TaWMo2P4 [Amm2] by AM05 => V/N 14 Å^3/atom